Crystal  Space group  Theory  Remark  Energy of mixing from TiV2SnS8 and TiMo2SnS8 in the P2/m structure [meV/atom]
Mo1 S8 Sn1 Ti1 V1  P2/m, No. 10  rVV10  doubtful: the cell and its end members may not have kept one structure  -1.972